## Hf substituted at the Cu position in non-crystalline Cu<sub>50</sub>Ta<sub>50</sub>, mean over sites
PBEsol on r2SCAN geometries results
remark: not checked against measurements; a learned potential made the glass; only 1 site gave a value; sites were chosen for an easy hop of the host's atom
binding energy to a neighbouring Cu vacancy (positive if they attract): -0.01 eV
barrier to hop into a neighbouring Cu vacancy: 0.61 eV

## Zn substituted at the Cu position in non-crystalline Cu<sub>50</sub>Ta<sub>50</sub>, mean over sites
RPBE on r2SCAN geometries results
remark: not checked against measurements; a learned potential made the glass; only 2 sites gave a value; sites were chosen for an easy hop of the host's atom
binding energy to a neighbouring Cu vacancy (positive if they attract): 0.07 eV
barrier to hop into a neighbouring Cu vacancy: 0.46 eV